DFT results

TaNi2LaO6 (R3) by TASK -> net moment 0.00 μB per atom
CoMoSi (F-43m) by WC -> net moment 0.13 μB per atom
Rh3Mn2Sb (P-3m1) by HSE06 hybrid DFT -> net moment 1.68 μB per atom
UAl2 (Fd-3m) by HSE06 hybrid DFT -> net moment 1.07 μB per atom
Al4Fe5Mn (P4/mmm) by DFT-LDA -> net moment 0.32 μB per atom
Ga2Pu (P6/mmm) by DFT-LDA (remark: doubtful: it relaxed to a cell whose proportions differ from the given one's by over 8%) -> net moment 1.67 μB per atom
Fe2Co2Al3Si (P4/mmm) by MS-PBEl -> net moment 0.16 μB per atom
Au4MnS4 (I-42m) by DFT (PBEsol) -> net moment 0.33 μB per atom
Ni3PdFe3Mn (Imm2) by rev-vdW-DF2 -> net moment 1.58 μB per atom
Pr2GeBr2 (P-3m1) by rev-vdW-DF2 -> net moment 0.80 μB per atom
FeNi5Pt (Imm2) by r2SCAN meta-GGA -> net moment 0.99 μB per atom
FeKO6I (P312), under 5 GPa by HSE06 hybrid DFT -> net moment 0.22 μB per atom